Calculated properties

Formula; Symmetry; lab value; Theory; Result
BaSn; Cmcm; -; r²SCAN; "plasma frequency 1.6 eV; r.m.s. band velocity at the Fermi level 0.41 ×10⁶ m/s; spin-summed density of states at the Fermi energy 0.25 per eV per atom; electron–phonon mass-enhancement parameter λ 0.15; transport EPC parameter 0.15; λtr-weighted median phonon energy 9.6 meV"
Sc4Sn2CN; P-3m1; -; PBEsol + SOC; "plasma frequency 4.2 eV; r.m.s. band velocity at the Fermi level 0.51 ×10⁶ m/s; spin-summed density of states at the Fermi energy 0.45 per eV per atom; electron–phonon mass-enhancement parameter λ 0.26; transport EPC parameter 0.36; λtr-weighted median phonon energy 13 meV"
La5AsTe4; I4/mmm; -; PBEsol + SOC; "plasma energy ħω_p along a 4.3 eV; plasma energy along the c axis 3.5 eV"
YCu2Ge2; I4/mmm; -; r²SCAN; "plasma energy ħω_p along a 4.9 eV; plasma energy along the c axis 4.5 eV"
Ti4As3; I-43d; -; r²SCAN; "plasma frequency 2.6 eV; r.m.s. band velocity at the Fermi level 0.23 ×10⁶ m/s; ω_log 20 meV; coupling-weighted RMS phonon energy 22 meV; λ⟨ω²⟩ 380 meV²; phonon energy ħω where cumulative λ(ω) reaches λ/2 21 meV"
Hf2SnC MAX phase; P63/mmc; -; r²SCAN; "plasma energy ħω_p along a 5.9 eV; plasma energy along the c axis 3.9 eV"
NiAs-type PtSn; P63/mmc; -; r²SCAN; "plasma frequency 7.4 eV; r.m.s. band velocity at the Fermi level 1.12 ×10⁶ m/s; ω_log 10 meV; coupling-weighted RMS phonon energy 12 meV; λ⟨ω²⟩ 55 meV²; phonon energy ħω where cumulative λ(ω) reaches λ/2 8.8 meV"
Li3Hg; Fm-3m; -; PBEsol + SOC; "plasma frequency 6.3 eV; r.m.s. band velocity at the Fermi level 0.78 ×10⁶ m/s; spin-summed density of states at the Fermi energy 0.42 per eV per atom; electron–phonon mass-enhancement parameter λ 0.73; transport EPC parameter 0.78; λtr-weighted median phonon energy 5.4 meV"
hcp Zn; P63/mmc; plasma energy 10.01 eV, plasma energy 10 eV; r²SCAN; "plasma energy ħω_p along a 8.6 eV; plasma energy along the c axis 11 eV"
In3S4; Fd-3m; -; r²SCAN; "plasma frequency 3.5 eV; r.m.s. band velocity at the Fermi level 0.60 ×10⁶ m/s; ω_log 9.9 meV; coupling-weighted RMS phonon energy 16 meV; λ⟨ω²⟩ 370 meV²; phonon energy ħω where cumulative λ(ω) reaches λ/2 8.0 meV"
SrPdIn2; Cmcm; -; r²SCAN; "plasma energy ħω_p along a 4.2 eV; ωp (E ∥ b) 3.8 eV; plasma energy along the c axis 5.0 eV"
Pt3Te2; R32; -; PBEsol + SOC; "plasma frequency 3.5 eV; r.m.s. band velocity at the Fermi level 0.54 ×10⁶ m/s; ω_log 11 meV; coupling-weighted RMS phonon energy 14 meV; λ⟨ω²⟩ 46 meV²; phonon energy ħω where cumulative λ(ω) reaches λ/2 11 meV"